gaseous V(SiMe3)Cl3, name: trichloro(trimethylsilyl)vanadium by ωB97X-D3(BJ) → charge on the V atom from Hirshfeld population analysis (HPA) 0.26 e, net Hirshfeld charge on the TMS ligand 0.13 e, lowest Hirshfeld (stockholder) charge at any one chlorine centre -0.14 e, Hirshfeld charge of the most positive chlorine atom -0.10 e, Hirshfeld spin density on V 1.02, Hirshfeld spin population on the trimethylsilyl ligand -0.07